When an H atom (of a hydroxyl; nearest O at 0.971 and 2.10 Å; its O has Zn at 2.00 Å (which has 4 O), In at 2.21 Å (5 O), In at 2.27 Å (6 O)) at interstitial H (charge +1; as a hydroxyl; nearest metals Zn at 2.2 Å, Ga at 2.5 Å, In at 2.6 Å, In at 2.9 Å and In at 2.9 Å) in amorphous In-Ga-Zn oxide (In:Ga:Zn = 3:1:2) is calculated with r²SCAN (remark: such values missed their lab check, which had only other elements; a learned potential made the glass), the C_Q(²H) is 0.279 MHz and the EFG asymmetry parameter η is 0.03.
We ran r²SCAN on an H atom (neighbours Ga at 1.61 Å (which has 3 O), Zn at 1.75 Å (3 O); nearest O at 2.53 and 2.66 Å) at interstitial H (charge -1; as H on metal; nearest metals Ga at 1.6 Å, Zn at 1.7 Å, In at 2.9 Å, Zn at 3.0 Å and Zn at 3.5 Å) in amorphous form of InGaZnO4 (remark: such values missed their lab check, which had only other elements; a learned potential made the glass; usually not the lowest form at this charge; includes a lasting rearrangement of the glass) and found that its C_Q(²H) is 0.056 MHz and its EFG asymmetry parameter η is 0.62.
We ran HSE06 on r2SCAN geometries on an H atom (neighbours Zn at 1.67 Å (which has 3 O), In at 1.88 Å (5 O); nearest O at 2.73 and 2.83 Å) at an O vacancy holding one H (charge -1; as H on metal; the missing O was bonded to 3 In and 1 Zn; nearest metals Zn at 1.9 Å, In at 2.2 Å, In at 2.6 Å, In at 3.1 Å and Zn at 3.7 Å) in non-crystalline In–Ga–Zn oxide with [In]:[Ga]:[Zn] = 1:1:2 (remark: such values missed their lab check, which had only other elements; a learned potential made the glass; metals trap two of the electrons, and in HSE06 such forms are almost never as stable as charge +1; includes a lasting rearrangement of the glass) and found that its C_Q(²H) is 0.073 MHz and its EFG asymmetry parameter η is 0.22.
We ran r²SCAN on an H atom (neighbours In at 1.89 Å (which has 5 O), In at 1.95 Å (4 O), In at 2.44 Å (5 O); nearest O at 2.43 and 2.54 Å) at interstitial H (charge -1; as H on metal; nearest metals In at 1.9 Å, In at 1.9 Å, In at 2.4 Å, Zn at 2.7 Å and In at 3.0 Å) in non-crystalline In–Ga–Zn oxide with [In]:[Ga]:[Zn] = 10:1:1 (remark: such values missed their lab check, which had only other elements; a learned potential made the glass; usually not the lowest form at this charge) and found that its C_Q(²H) is 0.061 MHz and its EFG asymmetry parameter η is 0.24.
We ran r²SCAN on an H atom (neighbours In at 1.97 Å (which has 5 O), In at 2.11 Å (5 O), Zn at 2.16 Å (4 O); nearest O at 2.61 and 2.65 Å) at an O vacancy holding one H (charge +1; as H on metal; the missing O was bonded to 2 In, 1 Ga and 1 Zn; nearest metals In at 2.1 Å, Zn at 2.2 Å, In at 2.2 Å, Ga at 2.5 Å and Zn at 3.0 Å) in non-crystalline In–Ga–Zn oxide with [In]:[Ga]:[Zn] = 2:1:1 (remark: such values missed their lab check, which had only other elements; a learned potential made the glass) and found that its C_Q(²H) is 0.023 MHz and its EFG asymmetry parameter η is 0.71.
We ran r²SCAN on an H atom (neighbours Zn at 1.65 Å (which has 4 O), Zn at 1.81 Å (4 O); nearest O at 2.47 and 2.47 Å) at interstitial H (charge -1; as H on metal; nearest metals Zn at 1.7 Å, Zn at 1.8 Å, In at 2.8 Å, Zn at 2.9 Å and Zn at 3.1 Å) in amorphous indium-zinc oxide (1:1 In:Zn) (remark: such values missed their lab check, which had only other elements; a learned potential made the glass; usually not the lowest form at this charge) and found that its C_Q(²H) is 0.064 MHz and its EFG asymmetry parameter η is 0.10.
When an H atom (of a hydroxyl; nearest O at 0.991 and 1.73 Å; its O has Zn at 2.04 Å (which has 4 O), Zn at 2.11 Å (4 O), In at 2.30 Å (5 O)) at an O vacancy holding two H (charge +2; as one H on metal and a hydroxyl; the missing O was bonded to 2 In and 1 Zn; nearest metals In at 2.0 Å, In at 2.1 Å, Zn at 2.3 Å, In at 3.2 Å and Zn at 3.3 Å) in non-crystalline In–Ga–Zn oxide with [In]:[Ga]:[Zn] = 5:1:3 is calculated with HSE06 on r2SCAN geometries (remark: such values missed their lab check, which had only other elements; a learned potential made the glass), the C_Q(²H) is 0.216 MHz and the EFG asymmetry parameter η is 0.04.
When an H atom (neighbours Zn at 1.83 Å (which has 3 O), Ga at 1.85 Å (4 O), Zn at 1.87 Å (3 O); nearest O at 2.40 and 2.70 Å) at an O vacancy holding two H (charge +2; as one H on metal and a hydroxyl; the missing O was bonded to 1 Ga and 3 Zn; nearest metals Ga at 1.9 Å, Zn at 1.9 Å, Zn at 2.1 Å, Zn at 2.8 Å and Zn at 3.3 Å) in amorphous gallium-zinc oxide (1:2 Ga:Zn) is calculated with r²SCAN (remark: such values missed their lab check, which had only other elements; a learned potential made the glass), the C_Q(²H) is 0.030 MHz and the EFG asymmetry parameter η is 0.80.